Simulation summary

Crystal & Symmetry & Case & Functional & Remark & Formation energy [eV atom⁻¹] \\
\hline
Au5In & R32 & - & PET-OMat-S (machine-learned potential) & - & -0.10 \\
LiO2Br & P4_2/ncm, tetragonal & - & SevenNet-l3i5+D3(BJ) (machine-learned potential) & - & -0.85 \\
Zr5TiGa2C2 & Amm2 & - & DFT-HSE06 & - & -0.78 \\
In8Al & I4/mmm, tetragonal & - & DFT-PBEsol & - & 0.05 \\
La2ZnPtO6 & R-3, rhombohedral & - & DFT-HSE06 & doubtful: it includes the strain energy of another functional's geometry & -2.33 \\
ordered ZnSe0.2Te0.8 & I-4m2, tetragonal & - & TM & doubtful: it includes the strain energy of another functional's geometry & -0.38 \\
C14H8S2 & P21/c & - & DFT (LDA) & - & 0.01 \\
Sb2In2Se3Te3 & R3m, rhombohedral & - & MACE-MPA-0+D3(BJ) (machine-learned potential) & - & -0.33 \\
TaAg2Al2Ge & I4/mmm, tetragonal & - & DFT-PBEsol & - & -0.03 \\
Zr6SiAs2 & P-62m, hexagonal & - & r2SCAN+D3(BJ)+SOC & - & -1.03 \\
MoTaS2Te2 & P-6m2, hexagonal & - & rev-vdW-DF2 & - & -0.72 \\
NaCuSe & Cmme, orthorhombic & - & WC & doubtful: it includes the strain energy of another functional's geometry & -0.48 \\
Li3MgGa4 & P-4m2, tetragonal & - & DFT-r2SCAN & - & -0.23 \\
Ti3Ni4 & I4/mmm, tetragonal & - & DFT-r2SCAN & - & -0.32 \\
LiC12 & - & 2D form & DFT-PBEsol & - & -0.04 \\
HfMo2Se4Te2 & Cm, monoclinic & - & DFT-HSE06 & doubtful: it includes the strain energy of another functional's geometry & -0.70 \\